Simulation summary

When KTlO (C2/m) (+1.6% uniaxial strain along [100], other dimensions held) is calculated with N12, the computed electronic band gap is 1.21 eV. We ran r2SCAN meta-GGA on orthorhombic MnFeGe (Pmmn) (biaxial ε$_∥$ = +0.8%, (001) plane) and found that its magnetization M is 1.85 μB/atom. We ran DFT-LDA on LiZrPtGa (F-43m) and found that its mean atomic volume is 15.0 Å3/atom. We ran HSE06+D3(BJ) on C12H24N2S2 (P-1) (at 4.5 GPa) and found that its computed electronic band gap is 2.77 eV. We ran BEEF-vdW on tetragonal HfFeAl$_5$ (P4/mmm) (at a pressure of 5 GPa) and found that its computed electronic band gap is 0.00 eV. When monoclinic Mg$_2$CdZnTe$_4$ (Cm) is calculated with DFT (PBEsol), the cell parameter a is 16.62 Å, the b-axis lattice constant is 4.478 Å, the c is 7.773 Å, the density ρ is 4.777 g/cc, the ⟨d$_{NN}$⟩ is 2.708 Å and the β (conventional cell) is 117.7 deg. We ran PBEsol+SOC on tetragonal Y$_2$BiO$_2$ (I4/mmm) (+3.6% axial strain in the [100] direction) and found that its DOS near E$_F$ (about ±0.2 eV) is 0.136 states/eV per atom. We ran mBJ on tetragonal CsAgCdTe$_2$ (I$\bar{4}$m2) and found that its effective mass of electrons is 0.26 m₀. When tetragonal YbPd$_2$Pt (P4/mmm) is calculated with LDA+SOC (remark: doubtful: the average over energy may be far from the value at the Fermi level itself, and can even change the other way), the DOS near E$_F$ (about ±0.2 eV) is 4.386 states/eV per atom. When Hf2N2Se (P63/mmc) (-1.6% biaxial strain in the (0001) plane) is calculated with DD-PBE0, the computed electronic band gap is 1.22 eV. We ran mTASK on Mg2SbAs3 (Cmc21) and found that its effective mass of electrons is 0.48 m₀. We ran HSE06 hybrid DFT on orthorhombic Al$_2$OTe$_2$ (Imm2) and found that its computed E$_g$ (direct) is 3.308 eV, its Hill-averaged shear modulus G$_H$ is 15.75 GPa, its modulus of elasticity (Hill average) is 37.62 GPa, its Poisson's ratio (Voigt–Reuss–Hill average) is 0.194, its polycrystalline P-wave velocity is 3.341 km s⁻¹ and its polycrystalline shear wave velocity is 2.059 km s⁻¹. We ran DFT (PBEsol) on tetragonal La$_2$MoO$_6$ (I$\bar{4}$2m) and found that its enthalpy of formation is -2.96 eV atom⁻¹. When monoclinic TaNb$_3$As$_2$P$_2$ (C2) (+4.5% (001) biaxial strain, out-of-plane dimension fixed) is calculated with r2SCAN meta-GGA, the ⟨d$_{NN}$⟩ is 2.599 Å, the shortest center-to-vertex distance in the P coordination polyhedron is 2.583 Å and the maximum distance from P to its first-shell neighbors is 2.692 Å. When hexagonal Ba$_5$Ga$_6$ (P$\bar{6}$m2) (using the Ba$_5$Al$_6$ cell parameters) is calculated with HSE06 hybrid DFT, the DOS near E$_F$ (about ±0.4 eV) is 0.506 states/eV per atom, the Hill-averaged shear modulus G$_H$ is 17.63 GPa, the modulus of elasticity (Hill average) is 42.32 GPa, the C$_{11}$ is 48.36 GPa, the C$_{12}$ is 7.25 GPa and the C$_{13}$ is 14.19 GPa. We ran MACE-MPA-0 (machine-learned potential) on trigonal Ga$_4$N$_2$AsSb (P3m1) and found that its enthalpy of formation is -0.11 eV atom⁻¹. We ran DFT-LDA on Bi3Se4 (R-3m) (at 1 GPa) and found that its DOS near E$_F$ (about ±0.2 eV) is 0.395 states/eV per atom. When trigonal La$_6$O$_6$SeS$_2$ (P$\bar{3}$1m) (using the Yb$_6$O$_6$SeS$_2$ cell parameters) is calculated with r2SCAN meta-GGA, the computed electronic band gap is 3.29 eV. We ran PET-OMat-S (machine-learned potential) on rhombohedral Cr$_2$TaNbC$_4$ (R3m) (R3m ordering, 20% unlike pairs) and found that its mean atomic volume is 10.0 Å3/atom. We ran r2SCAN meta-GGA on BaPbCl (R-3m) (remark: doubtful: it includes the strain energy of another functional's geometry) and found that its enthalpy of formation is -1.75 eV atom⁻¹. We ran r2SCAN meta-GGA on CsTlCu2I4 (I222) and found that its density ρ is 4.794 g/cc, its ⟨d$_{NN}$⟩ is 2.734 Å, its cell parameter a is 8.370 Å, its b-axis lattice constant is 8.878 Å, its c is 9.062 Å and its mean first-shell distance at the I site is 2.432 Å. When monoclinic GdCoC$_2$ (Cc) is calculated with SevenNet-l3i5 (machine-learned potential), the K$_0$ is 156 GPa. When cubic PdCu$_4$Sn (F$\bar{4}$3m) is calculated with SCAN, the DOS near E$_F$ (about ±0.2 eV) is 0.473 states/eV per atom. We ran PET-OMat-S (machine-learned potential) on monoclinic In$_4$NP$_2$As (C2) and found that its enthalpy of formation is -0.09 eV atom⁻¹.